First-principles data

PET-OMat-S (machine-learned potential) predicts that ZrTi2PtSi4 (Pm) (+1.5% [010] uniaxial strain) has a volume of 15.7 Å³ per atom. DFT (r2SCAN) predicts that TiTaCu6 (Pmm2) has a computed band gap of 0.00 eV.